a shorted capacitor of polar (Pca21) ZrO2 (001) between Co-ended CoSi2(001) electrodes, 8 cation planes thick, fluorite-type CoSi2 strained to fit the film, abrupt single-domain model, polarization counted from cubic fluorite, polarized from bottom to top, with one O moved from the film's outermost layer into the electrode at the top interface, one per 53 Å², neutral cell / PBEsol with a finer k-mesh on r2SCAN+rVV10 geometries (remark: the same calculation in r2SCAN+rVV10 missed its lab check) / energy to move that O into the electrode 3.22 eV
SiMe3(NHSiMe3) adsorbed on bare bixbyite In2O3(111), coverage 0.56 per nm², reacted: split into Si2C5H16N (on O) and CH3 (on O), 1 Si-C bond opened / rev-vdW-DF2//r2SCAN+rVV10 (remark: not checked against measurements; electrons probably enter the slab's conduction band, so it's sensitive to the cell and method; other products may be lower) / reactive adsorption energy from the gas (negative if exothermic) -2.42 eV